AlBP2 (space group R3m), neutral Li at an interstitial site (Li_i), 28-atom supercell, referenced to the pure elements by MACE-MPA-0 (machine-learned potential) -> defect formation energy -0.28 eV
BiSb3Te6 (space group Cm), neutral missing Te atom (VTe) (next to 1 Bi and 2 Sb), 30-atom supercell, referenced to the pure elements by PET-MAD-S 1.6 (machine-learned potential) (remark: doubtful: it includes the strain energy of another functional's geometry) -> defect formation energy 1.41 eV
auricupride (AuCu3), neutral Au antisite on the Cu site (AuCu), Cu-rich limit, 32-atom supercell by MACE-MPA-0 (machine-learned potential) -> defect formation energy 0.29 eV
WMoSTe3 (space group P3m1), neutral missing Te atom (VTe) (site 3 of 3), 24-atom supercell, referenced to the pure elements by PBE (remark: doubtful: it includes the strain energy of another functional's geometry) -> defect formation energy 2.09 eV
In3GaAs2Sb2 (space group Pm), neutral Cu at an interstitial site (Cu_i), 32-atom supercell, referenced to the pure elements by LDA (remark: doubtful: it includes the strain energy of another functional's geometry) -> defect formation energy 0.35 eV
Sc2InAlO6 (space group R3), neutral In antisite on the Sc site (InSc) (site 1 of 2), 40-atom supercell, referenced to the pure elements by LDA (remark: doubtful: it includes the strain energy of another functional's geometry) -> defect formation energy 5.30 eV
Cd3ZnSe2Te2 (space group P3m1), neutral Cd antisite on the Se site (CdSe) (next to 3 Cd and 1 Zn), 32-atom supercell, referenced to the pure elements by MACE-MPA-0 (machine-learned potential) -> defect formation energy 2.71 eV
SnSi4C5 (space group R3m), neutral Sn vacancy, 40-atom cell, from the pure elements by PBE (remark: doubtful: it includes the strain energy of another functional's geometry) -> defect formation energy 3.46 eV
molybdenite (MoS2) (space group P63/mmc), neutral S antisite on the Mo site (SMo), in-plane strain: +1% biaxial, plane: (0001), cell size: 24 atoms, μ_S at the S-rich limit by vdW-DF2 (remark: doubtful: it includes the strain energy of another functional's geometry) -> defect formation energy 3.43 eV
HfZrSi2O8 (space group I-4m2), neutral missing Si atom (VSi) (site 2 of 2), 36-atom supercell, referenced to the pure elements by PBEsol -> defect formation energy 15.40 eV
Co2NiSi6 (space group P-3m1), neutral Si antisite on the Co site (SiCo), 36-atom supercell, referenced to the pure elements by PW91 (remark: doubtful: it includes the strain energy of another functional's geometry) -> defect formation energy 3.30 eV
Ge3Si5 (space group Pmm2), neutral missing Si atom (VSi) (site 5 of 5), Ge-rich limit, 32-atom supercell by PBE (remark: doubtful: it includes the strain energy of another functional's geometry) -> defect formation energy 3.14 eV